| Crystal | Method | Result |
|---|---|---|
| celestine (SrSO4) | r²SCANh | theoretical VBM–CBM gap 8.0 eV |
| L12 Pd3Pb | r2SCAN | cohesive energy E_coh 4.10 eV per atom |